Simulation summary

Within DD-r²SCAN, the (Sn$_\text{In}$ + W$_\text{In}$) complex in ZnGaInO$_4$ (space group P2/m, #10) (cations ordered, sites In with 6 O at a mean 2.19 Å and In with 6 O at a mean 2.19 Å, net moment 1 μB at charge +3 and 2 μB at charge +2, taken in its metastable configuration at charge +3) (remark: the pair isn't bound at some charges) is found to have a generalised configuration coordinate offset ΔQ between the +3 and +2 charge states of 2.36 amu^½ Å and a largest atom displacement on changing charge state, +3/+2 of 0.16 Å.